DFT results

r2SCAN+rVV10 predicts that monoclinic (P21/c) ZrO2 with Cr on 18.8% of the cation sites and compensating vacancies on 4.69% of the O sites (stress-free, one quasi-random Zr26Cr6O61 cell) has an effective coordination number (ECN) of Cr of 5.2, an average bond length of Cr of 1.989 angstrom, an effective coordination number (ECN) of Zr of 6.5, an average bond length of Zr of 2.129 angstrom, an effective coordination number (ECN) of O of 3.3 and an average bond length of O of 2.102 angstrom.
r2SCAN+rVV10 gives Cr-doped m-HfO2 (P21/c), 12.5 cat% Cr, with 3.12% compensating O vacancies (zero pressure, one Hf28Cr4O62 SQS) an effective coordination number (ECN) of Cr of 5.5, an average bond length of Cr of 1.997 angstrom, an effective coordination number (ECN) of Hf of 6.5, an average bond length of Hf of 2.115 angstrom, an effective coordination number (ECN) of O of 3.3 and an average bond length of O of 2.102 angstrom.
r2SCAN+rVV10 predicts that HfO2:Cr (Pca2₁, 18.8% cation-site substitution, 4.69% of O sites vacant for charge balance) (zero pressure, one Hf26Cr6O61 SQS) has an effective coordination number (ECN) of Cr of 5.2, an average bond length of Cr of 1.986 angstrom, an effective coordination number (ECN) of Hf of 6.5, an average bond length of Hf of 2.115 angstrom, an effective coordination number (ECN) of O of 3.3 and an average bond length of O of 2.094 angstrom.
r2SCAN+rVV10 gives tetragonal (P42/nmc) HfO2 with Cr on 6.25% of the cation sites and compensating vacancies on 1.56% of the O sites (stress-free, one quasi-random Hf30Cr2O63 cell) (remark: the tetragonal cell is distorted, and is tetragonal only on average) an effective coordination number (ECN) of Cr of 5.4, an average bond length of Cr of 1.966 angstrom, an effective coordination number (ECN) of Hf of 6.4, an average bond length of Hf of 2.120 angstrom, an effective coordination number (ECN) of O of 3.2 and an average bond length of O of 2.110 angstrom.